First-principles data

We ran GGA-PBEsol on substitutional manganese on the tantalum site in Ta₂ZnO₆ (space group P4₂/mnm, #136) (on 1 of 8 sublattice sites) and found that its theoretical largest Eg near the Fermi energy is 1.270 eV and its theoretical energy of the lowest unoccupied state relative to the highest occupied state is 0.000 eV. In experiments on undoped Ta2ZnO6 (Pbcn), the band gap is 4.36 eV.
We ran HISS on the (001) surface of Ca3Y (space group P4/nmm) (21.5 Å film) and found that its theoretical energy band gap is 0.00 eV.
We ran r²SCAN+D3(BJ) on a neutral O interstitial in Sr2AgAuO4 (space group C2/m) (24-atom cell, from the pure elements) (remark: doubtful: it includes the strain energy of another functional's geometry) and found that its E_f is 0.79 eV.
When substitutional titanium on the niobium site in PdNb₂Si₂ (space group P4/mbm, #127) (on 1 of 12 sublattice sites) is calculated with GGA-PBEsol, the substitution energy is -0.51 eV.
When substitutional molybdenum on the aluminum site in rock-salt AlN (on 1 of 27 sublattice sites) is calculated with r²SCAN+D3(BJ)-ATM, the net magnetic moment of the simulation cell (spin only) is 3 Bohr magnetons and the largest local spin magnetic moment μ_spin is 1.748 Bohr magnetons.
When SnSTe (space group P2₁/m, #11) is calculated with vdW-DF3-opt2, the electronic density of states near the Fermi level (within about 0.4 eV) is 0.304 states/eV per atom.
When the (110) AlCuIrHf surface (space group F-43m, #216) (11.0 Å thick) is calculated with r²SCAN+SOC, the electronic density of states near the Fermi level (within about 0.2 eV) is 0.488 states/eV per atom.
When the (11-20) Zn₂CuIrBa₄ surface (space group P-6m2, #187) (4.4 Å thick) is calculated with GAM (remark: doubtful), the electronic density of states near the Fermi level (within about 0.2 eV) is 0.904 states/eV per atom.
We ran r²SCAN+SOC on the (110) surface of TiRu5Si4 (space group P4/mmm) (4.2 Å film) (remark: doubtful: it includes the strain energy of another functional's geometry) and found that its surface energy per unit area is 2.06 J/m².
We ran r2SCAN meta-GGA on Ti substituting for V in VMo3 (space group Fm-3m) (1 in 8) and found that its electronic density of states near the Fermi level (within about 0.4 eV) is 0.532 states/eV per atom.
When the (11-20) surface of B4PAs2Sb (space group R3m) (6.8 Å film) is calculated with r2SCAN meta-GGA, the E_vac − E_CBM is 4.71 eV.
We ran BEEF-vdW on ordered Hf₀.₅Zr₀.₅Cr₂ (space group F-43m, #216) and found that its electronic density of states near the Fermi level (within about 0.4 eV) is 0.832 states/eV per atom.
When CoFeB (space group Ima2, #46) is calculated with MACE-MPA-0 (machine-learned potential), the E_f is -0.30 eV atom⁻¹.
When AgPt₂Mg₆ (space group P-3m1, #164) is calculated with optPBE-vdW, the electronic density of states near the Fermi level (within about 0.2 eV) is 0.354 states/eV per atom.
We ran r²SCAN+rVV10 on a neutral H interstitial in K2HN3C3O3 (space group Cmcm) (24-atom cell, from the pure elements) (remark: doubtful: it includes the strain energy of another functional's geometry) and found that its E_f is 1.86 eV.
When a 2D sheet of BSe (space group Fmm2, #42) (2-layer) is calculated with revTPSS (remark: doubtful: the result may owe much to the strain of another method's geometry), the E_vac − E_CBM is 3.07 eV.
When a neutral fluorine vacancy defect (next to 1 Al) in weberite (AlMgNa₂F₇) (relative to the pure elements, supercell of 44 atoms) is calculated with GGA-PBEsol, the E_f is 6.56 eV.
We ran r2SCAN meta-GGA on a neutral S vacancy (site 2 of 7) in TaW3S7Se (space group Cm) (24-atom cell) and found that its electronic density of states near the Fermi level (within about 0.4 eV) is 0.285 states/eV per atom.
When a neutral aluminum antisite on the ruthenium site in AlCu₂Pt₄Ru (space group P4/mmm, #123) (supercell size: 32 atoms) is calculated with PBEsol+DMFT, the largest long-lived d-shell local moment in the paramagnetic state is 0.847 Bohr magnetons and the max. d-shell μ_inst is 1.724 Bohr magnetons.
When AlZr₂N (space group P6₃/mmc, #194) is calculated with PET-OMat-S (machine-learned potential), the cell volume per atom is 16.6 Å³/atom.
We ran GGA-PBEsol on the (110) TiCs₂F₆ surface (space group Fm-3m, #225) (9.5 Å thick) and found that its E_vac − E_CBM is 3.40 eV.
We ran HSE06 hybrid DFT on the (100) Zn₂BaSb₂ surface (space group P4/nmm, #129) (7.6 Å thick) and found that its electronic density of states near the Fermi level (within about 0.2 eV) is 0.419 states/eV per atom.
When ordered In₀.₅Ga₀.₅Se₀.₈₇₅Te₀.₁₂₅ (space group Pm, #6) is calculated with r²SCAN+D3(BJ)-ATM, the theoretical largest Eg near the Fermi energy is 0.912 eV and the theoretical energy of the lowest unoccupied state relative to the highest occupied state is 0.912 eV.
We ran r2SCAN meta-GGA on a neutral Au vacancy (site 1 of 3) in PdAu3 (space group Pmm2) (32-atom cell, Pd-rich) and found that its E_f is 0.57 eV.
When As substituting for Si (site 3 of 5) in W3Mo2Si10 (space group I4/mmm) (5% As) is calculated with r2SCAN meta-GGA, the unit-cell parameter a is 3.217 angstrom, the c lattice constant is 39.13 angstrom, the average of the 10 shortest interatomic distances from the doping site is 2.645 angstrom and the volume change per atom is 0.788 %.
When the (11-20) Hf₂Te₃ surface (space group R-3, #148) (10.3 Å thick) is calculated with r²SCAN+SOC, the electron work function is 4.53 eV.
We ran PBEsol+DMFT on substitutional magnesium on the vanadium site in Ir₃V (space group Pm-3m, #221) (on 1 of 8 sublattice sites) and found that its largest long-lived d-shell local moment in the paramagnetic state is 0.095 Bohr magnetons and its max. d-shell μ_inst is 1.821 Bohr magnetons.
We ran GGA-PBEsol on the (010) SnPbSr₂O₆ surface (space group P2₁/c, #14) (11.8 Å thick) and found that its surface energy per unit area is 1.08 J/m².
When S substituting for O (4-fold site) in SrNi2V2O8 (space group R-3) (1 in 32) is calculated with HSE06 hybrid DFT, the theoretical largest Eg near the Fermi energy is 3.915 eV, the theoretical energy of the lowest unoccupied state relative to the highest occupied state is 3.915 eV, the net magnetic moment of the simulation cell (spin only) is 0.000 Bohr magnetons and the largest local spin magnetic moment μ_spin is 1.736 Bohr magnetons.
We ran r2SCAN meta-GGA on Al₃RuTa₂ (space group P6₃/mmc, #194) and found that its electronic density of states near the Fermi level (within about 0.4 eV) is 0.607 states/eV per atom.
We ran MACE-MPA-0 (machine-learned potential) on substitutional lead on the aluminum site (site 1 of 3) in Al₈CoHf₂ (space group Cmmm, #65) (on 1 of 24 sublattice sites) and found that its substitution energy is 1.77 eV.
We ran GGA-PBEsol on Pt₆Co₅Mo (space group Immm, #71) and found that its bulk modulus is 258 GPa.